Calculated properties

Formula  Case  Functional  Remark  Thermochemical onset at 0 K [eV]
the gas-phase dissociative ionization e⁻ + MnCp(CO)2(CNMe) → MnCp(CO)(CNMe) + CO⁺ + 2 e⁻  CNMe: methyl isocyanide  PBE0-D3(BJ)//ωB97X-D3(BJ)  the double hybrid and the other functionals disagree; a ground state's spin is unsure  15.90
gas-phase dissociative ionization e⁻ + BMe3(NHMe2) → BMe2(NHMe2) + CH3⁺ + 2 e⁻  -  r²SCAN-D4//ωB97X-D3(BJ)  not checked against measurements  13.85
the gas-phase dissociative ionization e⁻ + IrMe(CO)3 → Ir(CO)3⁺ + CH3 + 2 e⁻  -  CCSD(T)//ωB97X-D3(BJ)  not checked against measurements  10.46
gas-phase dissociative ionization e⁻ + MnCp(CO)2(N2) → MnCp(CO)2 + N2⁺ + 2 e⁻  -  PBE0-D3(BJ)//ωB97X-D3(BJ)  the double hybrid and the other functionals disagree; a ground state's spin is unsure  16.62
gas-phase ion-pair formation e⁻ + La(OH)(OEt)2 → La(OEt)2⁺ + OH⁻ + e⁻  -  ωB97M-V//ωB97X-D3(BJ)  not checked against measurements  8.19
gas-phase ion-pair formation e⁻ + MoCl2(NMe2) → MoCl2⁻ + NMe2⁺ (rearranged) + e⁻  -  B2GP-PLYP-D3(BJ)//ωB97X-D3(BJ)  not checked against measurements  6.92
gas-phase dissociative electron attachment e⁻ + Y(OH)(OEt)2 → Y(OEt)2⁻ + OH  -  PBE0-D3(BJ)//ωB97X-D3(BJ)  not checked against measurements  4.34
the gas-phase dissociative electron attachment e⁻ + MgPhCl → MgPh + Cl⁻  -  CCSD(T)//ωB97X-D3(BJ)  not checked against measurements  1.35